Q: What does r2SCAN with HSE06's shift give for amorphous 71Al₂O₃·29B₂O₃ (remark: a learned potential made the glass)?
A: The calculated Tauc gap is 6.20 eV and the refractive index at 633 nm is 1.632.

Q: What does HSE06 give for amorphous As28Ge12Te45.6Se14.4 (remark: a learned potential made the glass)?
A: The calculated gap without tail states is 1.56 eV.